Calculations on threefold vacancy beside Sr in HfO2, 4 nm on 3.5 nm of SiO2 with r²SCAN (Freysoldt) yield a binding energy of 1.87 eV, a memory window of 3.02 V, a log10 of the retention time in s of 6.97 and a log10 of the erase time in s of -2.60.